Calculated properties

We ran r²SCAN on Sc4InSbO [Cmcm] and found that its magnitude of e²qQ/h at the Sb site is 45.4 MHz, its frequency of the uppermost Sb NQR line is 13.6 MHz, its electric field gradient Vzz at O is 3.28 ×10²¹ V/m², its quadrupole asymmetry parameter for oxygen is 0.01, its magnitude of e²qQ/h at the O site is 2.03 MHz and its frequency of the uppermost O NQR line is 0.610 MHz.

We ran r²SCAN on intermetallic Mg5Ag3In [#193] and found that its interband imaginary permittivity ε″ at 0.5 eV is 130, its interband imaginary permittivity ε″ at 0.75 eV is 65, its interband imaginary permittivity ε″ at 1 eV is 50, its interband imaginary permittivity ε″ at 1.25 eV is 44, its interband imaginary permittivity ε″ at 1.5 eV is 34 and its interband imaginary permittivity ε″ at 2 eV is 15.

We ran r²SCAN on Ca6Zn2N (calcium zinc nitride) [#14] and found that its resistivity × MFP, worst axis is 27.8 ×10⁻¹⁶ Ω m² and its charge-current spin polarization Pj is -27 %.

We ran r²SCAN on Ce2Np2S7 (cerium neptunium sulfide) [#44] and found that its mean Ce Bader volume is 18.9 Å³, its mean Np Bader volume is 19.2 Å³ and its mean S Bader volume is 24.4 Å³.

When YAg2BiSe4 (yttrium silver bismuth selenide) [#10] is calculated with r²SCAN, the electric field gradient Vzz at Y is 1.21 ×10²¹ V/m², the quadrupole asymmetry parameter for yttrium is 0.81, the electric field gradient Vzz at Bi is 2.85 ×10²¹ V/m², the quadrupole asymmetry parameter for bismuth is 0.79, the magnitude of e²qQ/h at the Bi site is 29.1 MHz and the frequency of the uppermost Bi NQR line is 4.59 MHz.

We ran r²SCAN on Na2BaNp2O7 (sodium barium neptunium oxide) [#139] and found that its energy separation to the next valence band of the same spin is 0.67 eV.

When Cs2Pd2ThTe4 (cesium palladium thorium telluride) [#12] is calculated with r²SCAN+rVV10, the palladium 4d density of states at the Fermi energy per eV per palladium atom is 0.63, the thorium 6d density of states at the Fermi energy per eV per thorium atom is 0.19, the thorium 5f density of states at the Fermi energy per eV per thorium atom is 0.16, the tellurium 5s density of states at the Fermi energy per eV per tellurium atom is 0.010 and the tellurium 5p density of states at the Fermi energy per eV per tellurium atom is 0.41.

When intermetallic LaIrZn [#62] is calculated with r²SCAN, the lanthanum 5d density of states at the Fermi energy per eV per lanthanum atom is 0.62, the lanthanum 4f density of states at the Fermi energy per eV per lanthanum atom is 0.081, the iridium 5d density of states at the Fermi energy per eV per iridium atom is 0.30 and the zinc 3d density of states at the Fermi energy per eV per zinc atom is 0.009.

We ran r²SCAN on V4Hf2Ge3C3 [#15] and found that its Hf 5d electron count per atom (filled states) is 3.1, its V 3d electron count per atom (filled states) is 3.9, its centroid of the occupied V 3d PDOS (EF = 0) is -2.60 eV, its Ge 4s electron count per atom (filled states) is 1.4, its centroid of the occupied Ge 4s PDOS (EF = 0) is -9.13 eV and its Ge 4p electron count per atom (filled states) is 2.9.

When Tl2CdFeCl6 (thallium cadmium iron chloride) [#99] is calculated with r²SCAN+U+rVV10, the conduction-band effective mass is 0.36 m_0.

When Co2TaS3 (cobalt tantalum sulfide) [#11] is calculated with r²SCAN+rVV10, the maximum local spin magnetic moment μ_spin within a sphere is 1.73 μB.

We ran r²SCAN on ZrMn6GaGe5 (zirconium manganese gallium germanide) [#187] and found that its G is 100 GPa, its Young's modulus of elasticity is 242 GPa, its lateral contraction ratio ν is 0.21, its density is 7.66 g/cc, its bulk modulus (K) is 138 GPa and its universal anisotropy index A^U is 0.05.